## gaseous SnH2(NH2)2, name: diamidodihydridotin
PBE0-D3(BJ)//ωB97X-D3(BJ) results
remark: not checked against measurements
ionisation energy (vertical): 8.77 eV
adiabatic ionization energy: 8.28 eV

## bare (-111) surface of monoclinic ZrO2, Hf atom (in Cl3Hf; bonded to 3 Cl, and to 2 O of the surface) of the adsorbed product of the step HfCl4 → HfCl3* + Cl*, adsorbed at an areal density of 0.75/nm²
r²SCAN ΔSCF on r²SCAN+rVV10 geometries results
remark: not checked against measurements; the product may have lower forms; less sure for a transition metal in a compound
Hf 4f7/2 BE shift from Hf with 4 bonded Cl neighbors in HfCl4 vapor: -2.16 eV
ΔBE_initial(Hf 4f7/2) vs. Hf bonded to 4 Cl in HfCl4(g): -0.92 eV
final-state contribution to the Hf 4f7/2 core-level shift relative to Hf bonded to 4 Cl in gas-phase HfCl4: -1.24 eV

## reaction MoHCp(CO)3(g) + 5 H2O2(g) → Mo(s) + 5 CO2(g) + 3 CO(g) + 8 H2(g)
CCSD(T) with measured sublimation enthalpies results
enthalpy of reaction at 298 K: -13.28 eV

## gas-phase reaction V(OtBu)4 → V(OH)(OtBu)3 + Me2C=CH2
transition-state theory on PBE0-D3(BJ)//ωB97M-V results
remark: not checked against measurements
common logarithm of the unimolecular rate coefficient in the high-pressure limit (s⁻¹), 200 °C: -11.0
common logarithm of the unimolecular rate coefficient in the high-pressure limit (s⁻¹), 300 °C: -6.6
common logarithm of the unimolecular rate coefficient in the high-pressure limit (s⁻¹), 400 °C: -3.4

## the reaction Ru(tmm)(CO)3(g) + 1/3 Si3H8(g) → RuSi(s) + 2 C2H4(g) + 3 CO(g) + 1/3 H2(g), tmm: trimethylenemethane
r²SCAN+rVV10//rev-vdW-DF2 results
remark: this method missed its lab check, putting depositions too far uphill
electronic energy change of the reaction, ΔE: 1.34 eV
Gibbs free energy of reaction at 200 °C and 1 bar partial pressure of each gas: -1.53 eV
Gibbs free energy of reaction at 300 °C and 1 bar partial pressure of each gas: -2.10 eV
Gibbs free energy of reaction at 400 °C and 1 bar partial pressure of each gas: -2.66 eV

## gas-phase dissociation HfCl2(NEt2) → HfCl(NEt2) + Cl
r²SCAN-D4//ωB97X-D3(BJ) results
remark: not checked against measurements; the spin-orbit correction may lower a closed shell slightly too much
bond dissociation energy at 0 K: 5.47 eV

## am-InGaZnO4, Ga atom (neighbours O at 1.85, 1.85 and 1.87 Å; H at 1.59 Å; nearest metal Ga at 3.03 Å; 1.59 Å from the defect) at an O vacancy holding two H (charge 0; as two H on metals; the missing O was bonded to 1 In and 2 Ga; nearest metals Ga at 2.0 Å, Ga at 2.0 Å, In at 2.4 Å, Zn at 2.9 Å and Zn at 3.0 Å)
HSE06 on r²SCAN geometries results
remark: such values missed their lab check; a learned potential made the glass
nuclear quadrupole coupling constant C_Q of ⁷¹Ga: -9.1 MHz
asymmetry ηQ of the quadrupole coupling tensor: 0.31

## hydrogen outdiffusion at the rhodium (110) surface, absorbed H (up to 2.15 Å deep) to adsorbed, each in its lowest-energy site, 1.6 atoms/nm²
RPBE on rescaled rev-vdW-DF2 geometries results
ZPE-uncorrected overall barrier: 0.04 eV

## adsorbate-free Ir(111), Cl atom (in Cl2Ti; bonded to Ti) of the adsorbed product of the step TiCl3* → TiCl2* + Cl* (earlier: TiCl4 dissociates at its bond to Cl), adsorbed at an areal density of 0.98/nm²
PBEsol ΔSCF on r²SCAN+rVV10 geometries results
remark: its lab check passed, but had no case like this; the product may have lower forms
binding energy of the Cl 2p3/2 photoemission line (zero at the Fermi level, calibrated using one measured line): 198.05 eV

## amorphous Al2O3 with 7.2 OH/nm², reaction O-[C3H9Si]* + AlMe2(OiPr) → O-AlMe(OiPr)* + [C3H9Si]Me (AlMe2(OiPr) = isopropoxodimethylaluminium) at a full inhibitor layer of (dimethylamino)trimethylsilane (bound by SiMe3(NMe2) + H* → SiC3H9* + C2H7N; 2.7 per nm²), less one molecule per cell,, lateral cell area: 1.11 nm²
rev-vdW-DF2//r²SCAN+rVV10 results
remark: not checked against measurements; a higher saddle may lie on the way; one patch of a glass that a learned potential made; the slab has a lower form
ΔETS (vs. separated reactants): -0.18 eV
Ea from the adsorbed state: 1.96 eV

## C2H4_ad on the NiAl(110) facet terminated by both Al and Ni and already bearing Al(CH3) at a surface density of 6.4 nm⁻², simulation cell of 0.94 nm² in the surface plane
RPBE//rev-vdW-DF2 results
remark: the same calculation in rev-vdW-DF2 missed its lab check on clean surfaces
adsorption energy, with more negative values meaning stronger binding: 0.06 eV

## hexagonal wurtzite ZnO, (0001) layer biaxially strained by +2%
HSE06 on r²SCAN+rVV10 geometries results
remark: this method missed its lab check
theoretical band-gap energy: 2.57 eV

## otherwise H-passivated Si(001)-2×1 surface, reaction SiH3Cl(g) → SiH2Cl* + H* (dissociative adsorption; SiH2Cl goes to the Ge atom and H to the Si atom) at the two atoms of one dimer (bare Si and bare Ge), 2.36 nm² slab cell
transition-state theory on RPBE//r²SCAN+rVV10 results
remark: r2SCAN+rVV10 missed its lab check on barriers
common logarithm of the barrier-crossing frequency per free site, in s⁻¹, from the gas at 1 Torr and 400 °C: -1.0
common logarithm of the barrier-crossing frequency per free site, in s⁻¹, from the gas at 1 Torr and 600 °C: -0.3
common logarithm of the barrier-crossing frequency per free site, in s⁻¹, from the gas at 1 Torr and 800 °C: 0.2
common logarithm of the barrier-crossing frequency per free site, in s⁻¹, from the gas at 1 Torr and 1000 °C: 0.5

## non-crystalline In-Ga oxide of metal composition In:Ga = 1:2, Ga atom (bonded to 5 O; 3.61 Å from the defect) at an O vacancy (charge 0; the missing O was bonded to 1 In and 3 Ga; nearest metals In at 1.8 Å, Ga at 1.9 Å, Ga at 2.3 Å, Ga at 2.3 Å and Ga at 3.2 Å)
HSE06 on r²SCAN geometries results
remark: such values missed their lab check; a learned potential made the glass
nuclear quadrupole coupling constant C_Q of ⁷¹Ga: -19.6 MHz

## N2(ads) on Pt(111)
optB88-vdW//rev-vdW-DF2 results
remark: the same calculation in rev-vdW-DF2 missed its lab check
adsorption energy, with more negative values meaning stronger binding: -0.28 eV
formation energy (reference species: NH3(g), H2(g)): 1.27 eV

## gas-phase ligand exchange Ru(CH3)Cp(CO)2 + SiH2Cl2 → RuCpCl(CO)2 + SiH2ClCH3
ωB97X-D3(BJ) results
ΔS_rxn at 298 K and 1 bar: 9.9 J/(mol K)
ZPE correction to ΔH_rxn: -1.7 kJ/mol